Simulation summary

tetragonal Ag<sub>2</sub>Cs<sub>4</sub>F<sub>11</sub> (P4mm, tetragonal) by r2SCAN meta-GGA (remark: the magnetic order is undecided) -> net magnetic moment μ 0.06 μ_B/atom
Ba2Mg3PtZn4 (Pmm2) by r2SCAN meta-GGA -> net magnetic moment μ 0.00 μ_B/atom
cubic Se (Fd-3m, cubic) by DFT (PBE) -> net magnetic moment μ 0.00 μ_B/atom
orthorhombic PtK<sub>2</sub>Te<sub>2</sub> (Immm, orthorhombic) by r2SCAN+rVV10 -> net magnetic moment μ 0.00 μ_B/atom
orthorhombic AuFe<sub>2</sub>Mn (Pmma, orthorhombic) by r2SCAN meta-GGA -> net magnetic moment μ 0.00 μ_B/atom
orthorhombic PdNaSe (Pbam, orthorhombic) by r2SCAN meta-GGA -> net magnetic moment μ 0.00 μ_B/atom
Ba2AgBS4 (Amm2) by r2SCAN+rVV10 -> net magnetic moment μ 0.00 μ_B/atom
trigonal Cu<sub>2</sub>CaTe<sub>2</sub> (P-3m1, trigonal) by r2SCAN meta-GGA -> net magnetic moment μ 0.00 μ_B/atom
orthorhombic RhTi<sub>3</sub>B<sub>4</sub> (Pmmm, orthorhombic) by DFT (PBE) -> net magnetic moment μ 0.00 μ_B/atom
monoclinic Li<sub>13</sub>Sb<sub>3</sub>Te<sub>2</sub> (C2/m, monoclinic) by r2SCAN+rVV10 -> net magnetic moment μ 0.00 μ_B/atom
rhombohedral TlSbO<sub>3</sub> (R-3, rhombohedral) by optB86b-vdW -> net magnetic moment μ 0.00 μ_B/atom
orthorhombic PtRhCe (Imma, orthorhombic) by r2SCAN meta-GGA -> net magnetic moment μ 0.33 μ_B/atom
FeZrCl6 (C2/c) by r2SCAN+U (remark: the magnetic order is undecided) -> net magnetic moment μ 0.50 μ_B/atom
tetragonal Mg<sub>4</sub>BaGe<sub>3</sub> (P4/mmm, tetragonal) by r2SCAN meta-GGA -> net magnetic moment μ 0.00 μ_B/atom
hexagonal Cu<sub>6</sub>Li<sub>4</sub>PS<sub>5</sub> (P-6m2, hexagonal) by r2SCAN meta-GGA -> net magnetic moment μ 0.00 μ_B/atom
monoclinic Na<sub>3</sub>BO<sub>3</sub> (P2<sub>1</sub>/m, monoclinic) by r2SCAN meta-GGA -> net magnetic moment μ 0.00 μ_B/atom